Calculated properties

MACE-MPA-0 (machine-learned potential) predicts that GaAl5N5P [P3m1] (+1% biaxial strain in the (0001) plane) has a volume of 12.1 Å³ per atom.